Computed values

Ti grain boundary diffusion along the Σ9 (221)[1-10] symmetric tilt boundary in fcc Rh by RPBE (remark: the same calculation in r2SCAN missed its lab check) → energy penalty for substitutional occupancy by Ti relative to its most stable state there 0.00 eV, relative energy of the substitutional Ti–vacancy pair on Rh sites, referenced to the most stable Ti state there 1.25 eV, energy of the Ti interstitial/interstitialcy relative to the lowest-energy Ti configuration there 1.69 eV